First-principles data

Within DFT-r2SCAN, an O vacancy with 2 N in place of 2 O beside it near the interface of orthorhombic Hf0.5Zr0.5O2(100) on amorphous Al2O3 (0.0 Å into the amorphous Al2O3 from interface 1) (remark: one site in one model; a metastable level in HSE06; involves a charge at which two N have bonded as N2 or its anion; includes a wider rearrangement of the stack; the same calculation in HSE06 missed its lab check) is found to have a (+5/+4) charge transition level above the VBM of orthorhombic Hf0.5Zr0.5O2 of 1.30 eV, a (+4/+3) charge transition level above the VBM of orthorhombic Hf0.5Zr0.5O2 of 1.90 eV, a (+3/+2) charge transition level above the VBM of orthorhombic Hf0.5Zr0.5O2 of 1.15 eV and a (+2/+1) charge transition level above the VBM of orthorhombic Hf0.5Zr0.5O2 of 3.31 eV.
The Zr_{La}-Ge_{La} complex in hexagonal lanthanum sesquioxide [P-3m1] (charge -2, atom: Ge with 3 O at 1.99 to 2.58 Å and 1 La at 3.19 Å, part of the defect) was studied in r2SCAN ΔSCF (remark: such values missed their lab check), where its Ge 2p binding energy minus that of germanium substituting for lanthanum in charge state +1 equals -2.77 eV, its initial-state contribution to the Ge 2p core-level shift relative to substitutional Ge on the La site in charge state +1 equals -1.89 eV and its core-hole screening contribution to the Ge 2p binding-energy shift with respect to substitutional Ge_La with charge +1 equals -0.88 eV.
The etch step (*O)2SiF2 + HF(g) → (*O)SiF3 + *OH (HF breaking the Si-O back bond, with a neighbouring group of the surface as the proton's relay; once the site has reacted with 1 HF) on α-quartz SiO2(10-10) with 7.6 vicinal silanols per nm² (1.31 nm² cell) was studied in rev-vdW-DF2//r2SCAN+rVV10 (remark: not checked against measurements), where its pre-reaction adsorption energy (negative = favorable) equals -0.72 eV, its product energy relative to the separated reactants equals -0.44 eV and its reaction energy from separated reactants to product at the most favorable site found equals -0.56 eV.
Pb_{In} in IGZO (ZnInGaO4) [R3m] (ordered model, charge +1, no free-carrier scattering, 1e20 defects/cm³) was studied in r2SCAN + T-matrix and Boltzmann transport (remark: this method missed its lab check on dopants that give free carriers; the defect's scattering is probably a little low; the real, disordered material conducts heat much less well), where its κL (⊥ c, 300 K) equals 23.8 W/m-K and its κL ∥ c at room temperature equals 15.6 W/m-K.
An O atom (neighbours Zn at 1.96 Å (which has 5 O), Zn at 2.00 Å (4 O), In at 2.10 Å (5 O), In at 2.35 Å (6 O)) in amorphous indium zinc oxide with an atomic In:Zn ratio of 1:5 (defect-free, quenched sample 6, 1 eV broadening, energy scale calibrated to ZnO's measured peak) was studied in r2SCAN with a full core hole (remark: such values missed their lab check; a learned potential made the glass), where its O K-edge absorption onset at a cross section of 0.25 Mb equals 531.38 eV, its center of mass of the O K-edge XAS spectrum between 528 and 548 eV equals 538.84 eV, its O K-edge NEXAFS peak position (1st of 3) equals 533.0 eV, its O K-edge absorption peak energy (2nd of 3 peaks) equals 539.4 eV and its position of the 3rd of 3 oxygen K-edge X-ray absorption peaks equals 543.5 eV.
Co on Al's site in Al2SbAs [P-4m2] (an ordered alloy, with the pure elements as reservoirs) was studied in DFT-HSE06 (remark: a hybrid suits this metal reservoir poorly; not checked against measurements), where its defect formation energy E^f for a mid-gap Fermi level equals 0.95 eV, its lowest-formation-energy charge state at midgap equals -1 e, its formation energy (charge 0, Fermi level at VBM) equals 1.31 eV and its formation energy (charge -1, Fermi level at VBM) equals 1.63 eV.
Within DD-r2SCAN, Ti on Hf's site next to a vacancy of O in monoclinic HfO2 [P21/c] (on the O site with 3 Hf neighbours at a mean 2.08 Å, net spin 0 μB at charge +2 and 1 μB at charge +1) (remark: the host also self-traps holes; such values missed their lab check) is found to have a vertical emission energy for radiative hole capture at charge state +1 of 2.32 eV and a vertical absorption energy for exciting a valence band electron to the defect at charge +2 of 4.49 eV.
Cr_{Al} in aluminium nitride (AlN) (charge -1, spin 2, about C3v symmetry, nucleus: Al with 4 N at 1.83 to 1.91 Å, 3.12 Å from the atom with the most spin, mean of 6 alike) was studied in DFT-HSE06, where its ²⁷Al nuclear quadrupole coupling constant (NQCC) equals -5.06 MHz, its nuclear quadrupole coupling asymmetry η equals 0.36, its atomic spin population (Voronoi partitioning) equals 0.019 electrons, its Ns↑ − Ns↓ in the atom's PAW sphere equals 0.002 electrons, its PAW-sphere p spin population of the atom equals 0.003 electrons and its d-orbital spin population in the atom's PAW sphere equals 0.003 electrons.
Within DFT-HSE06, Cr_{In} in indium monophosphide (InP) (net spin 2 μB at charge +1 and 3 μB at charge 0) (remark: may be a broken-symmetry spin state; such energies were too low in their lab check) is found to have an Eem for electron capture at q = +1 (vertical, if radiative) of 0.94 eV, a vertical excitation energy from the defect level to the CBM, initial charge state 0 of 1.32 eV and a vertical absorption energy for exciting a valence band electron to the defect at charge +1 of 0.41 eV.
Pd on Si's site in ZrSiO4 [I41/amd] was studied in DFT-r2SCAN, where its nearest-neighbor Pd-O distance (charge state +2) equals 1.82 Å, its displacement of Pd from the lattice site in charge state +2 equals 0.03 Å, its nearest-neighbor Pd-O distance (charge state +1) equals 1.83 Å, its displacement of Pd from the lattice site in charge state +1 equals 0.05 Å, its nearest-neighbor Pd-O distance (charge state 0) equals 1.84 Å and its displacement of Pd from the lattice site in charge state 0 equals 0.17 Å.
An O atom (neighbours Ga at 1.85 Å (which has 4 O), Ga at 1.90 Å (4 O), Ga at 1.92 Å (5 O); 3.09 Å from the defect) at an O vacancy holding one H (charge -1; as H on metal; the missing O was bonded to 3 Ga; nearest metals Ga at 1.8 Å, Ga at 1.8 Å, Ga at 2.6 Å, Ga at 3.4 Å and Ga at 3.5 Å) in amorphous indium gallium oxide with an atomic In:Ga ratio of 1:5 was studied in DFT-r2SCAN (remark: such values missed their lab check; a learned potential made the glass; metals trap two of the electrons, and in HSE06 such forms are almost never as stable as charge +1; includes a lasting rearrangement of the glass), where its electric quadrupole coupling constant C_Q of the O-17 nucleus equals -3.95 MHz and its asymmetry parameter of the nuclear quadrupole interaction equals 0.80.
Within DD-RSH-CAM, B_{Sb} in antimonselite (diantimony triselenide) (on the 4c site with 6 Se neighbours at a mean 2.95 Å) (remark: a charge may not be stable; a lower state may be missing) is found to have a (0/2-) CTL below the CBM of 0.09 eV.
Within r2SCAN+rVV10, a rearranged form of bare C54-TiSi2(001), after adsorbing 3.8 I per nm² (1.57 nm² cell) (remark: a rebuilt layer, which a real surface needn't reach; from a provisional projection; r2SCAN+rVV10's magnetism here may be an artefact) is found to have a mean I-Ti ICOHP for added I bonded to 1 Ti of -3.45 eV and a mean I-Ti bond order (ICOBI) for added I bonded to 1 Ti of 0.83.
Within RPBE//rev-vdW-DF2, the SiH4* + I* → SiH3* + HI* step on Si-terminated MoSi2(112) (tetragonal phase) at 5.6 nm⁻² I precoverage (1.24 nm² cell) (remark: not checked against measurements; the surface itself rearranges; the layer rearranges into a higher form than its reference, and a lower one may exist; the search may have missed a lower arrangement of the layer) is found to have a reaction energy relative to isolated adsorbed species, without coadsorbate interactions of 0.31 eV.
Within DFT-r2SCAN, GaAlAs2 (P-4m2) containing 1.4×10²¹ Be atoms/cm³ in place of 12.5% of the Al atoms (ordered alloy, periodic array of neutral dopants, at the undoped r2SCAN lattice, no spin-orbit coupling) (remark: the same calculation in HSE06 missed its lab check) is found to have a computed Eg(doped) − Eg(undoped), taken between host-like band edges of -0.059 eV.
a single Ga atom on free-standing 1H-MoS2 monolayer with a double O_S substitution at one S column was studied in r2SCAN+rVV10 (remark: not checked against measurements), where its energy barrier for passing through the monolayer from the landing site equals 4.95 eV.
Within binary-encounter-Bethe (BEB) theory on Hartree-Fock orbitals with an ωB97M-V threshold, gaseous AuCl2 (name: gold dichloride) (remark: not checked against measurements) is found to have a Maxwellian electron-impact ionization rate coefficient at Te = 2 eV of 1.4e-16 m³/s.
Within PBEsol on HSE06 geometries, the O_{C}-Ga_{Si} complex in 4H-carborundum (4H polytype, charge 0, spin 1/2, on the hexagonal site of Si and the quasi-cubic site of C, about C1 symmetry, nucleus: O with 2 Si at 1.76 Å and 1 Ga at 2.15 Å, part of the defect, 2.45 Å from the atom with the most spin) (remark: the sign means little, as η is near 1) is found to have a ¹⁷O quadrupole coupling constant of -3.52 MHz.
A Zn atom (bonded to 5 O; to 4 O without the defect; 2.99 Å from the defect) at an O vacancy (charge +2; the missing O was bonded to 2 In and 1 Ga; nearest metals Ga at 2.4 Å, In at 2.4 Å, In at 2.4 Å, Zn at 3.0 Å and In at 3.6 Å) in amorphous oxide with a metal composition of In:Ga:Zn = 1:2:1 was studied in HSE06 on r2SCAN geometries (remark: such values missed their lab check; a learned potential made the glass), where its QCC C_Q for Zn-67 equals -22.6 MHz.
CC(CF3)O(a) → CF3CO(a) + C(a) on the rhodium (100) surface was studied in optB88-vdW//rev-vdW-DF2 (remark: not checked against measurements), where its reaction energy relative to isolated adsorbed species, without coadsorbate interactions equals -1.12 eV.
interstitial Na near the a-HfO2/a-InGaZn4O7 interface (1.0 Å into the amorphous InGaZn4O7 from interface 2, bonded to 6 O + 1 Zn at charge +1) was studied in DFT-HSE06 (remark: one site in one model; the defect moves or rebonds away from this site), where its net spin magnetic moment in charge state +1 equals 0.00 μB, its closest-neighbor bond length of the Na atom, to O, charge state +1 equals 2.233 Å and its atomic charge of Na in the intrinsic atomic orbital basis, charge state +1 equals 0.73 e.
Within DFT-r2SCAN, a freestanding 1.9-nm-thick (0001)-oriented thin film of vanadium disilicide (VSi2) [P6_222] (9 atomic layers, 300 K, current along [10-10]) (remark: not checked against measurements; magnetic here, unlike the bulk, perhaps spuriously) is found to have a ballistic conductance per unit width G/W of 6.32 G₀/nm, a ballistic Landauer conductance per cross-sectional area G/A of 0.258 ×10¹⁵ S/m², a ballistic G/A as a fraction of the bulk value of 0.642, a σ/σ_bulk (same constant τ) of 0.705 and a percentage of ballistic conductance carried by majority-spin electrons of 46 %.
C on Se's site in Zn4SeS3 [P-43m] (an ordered alloy, with the pure elements as reservoirs) was studied in DFT-HSE06 (remark: not checked against measurements), where its defect formation energy E^f for a mid-gap Fermi level equals 5.66 eV, its lowest-formation-energy charge state at midgap equals -1 e, its formation energy (charge +4, Fermi level at VBM) equals 4.86 eV, its formation energy (charge +3, Fermi level at VBM) equals 4.91 eV, its formation energy (charge +2, Fermi level at VBM) equals 5.37 eV and its formation energy (charge 0, Fermi level at VBM) equals 6.36 eV.
the gas-phase abstraction WH2Cp2 + CF3 → WHCp2 + CHF3 was studied in ωB97X-D3(BJ), where its W–H interatomic distance for the bond that reacts in the first reactant equals 1.70 Å, its Mayer bond order of the first reactant's reacting tungsten–hydrogen bond equals 0.90 and its q_Hirshfeld(W) in the first reactant equals 0.17 e.